First-principles data

Task: estimate the DFT-r2SCAN result for the Mössbauer signal from 121Sb nuclei in Sb2O3 (P21/c).
Answer: mean isomer shift δ with respect to InSb -3.28 mm/s

Task: estimate the r²SCAN+rVV10 result for the 121Sb Mössbauer spectrum of Ba2Sr2Sb3 (C2/m).
Answer: mean isomer shift δ with respect to InSb 1.01 mm/s

Q: What does DFT-r2SCAN give for the Mössbauer signal from 121Sb nuclei in Zr2SnSb3 (P-4m2)?
A: The mean isomer shift δ with respect to InSb is 0.39 mm/s.

Task: estimate the DFT-r2SCAN result for the Mössbauer signal from 121Sb nuclei in FePdSb6 (C2/m).
Answer: mean isomer shift δ with respect to InSb -0.82 mm/s

Task: estimate the DFT-r2SCAN result for the Mössbauer signal from 121Sb nuclei in Sb3O4F (P21/c).
Answer: mean isomer shift δ with respect to InSb -3.81 mm/s

Task: estimate the r²SCAN+rVV10 result for the Mössbauer signal from 121Sb nuclei in Ba2Ag3InSb4 (P-4m2).
Answer: mean isomer shift δ with respect to InSb -0.40 mm/s

Task: estimate the DFT-r2SCAN result for the Mössbauer signal from 121Sb nuclei in CuSbS2 (Cc).
Answer: mean isomer shift δ with respect to InSb -4.46 mm/s

Q: What does DFT-r2SCAN give for the Mössbauer signal from 121Sb nuclei in CoPdSb4 (P2/m)?
A: The mean isomer shift δ with respect to InSb is -0.62 mm/s.